Computed values

DFT-r2SCAN gives silver replacing zirconium (Ag_{Zr}) in Pb2ZrTiO6 [R3m] (remark: the spin is unsure) an Ag local moment for q = 0 (PAW sphere) of 0.28 μB and an Ag local moment for q = -2 (PAW sphere) of 0.44 μB.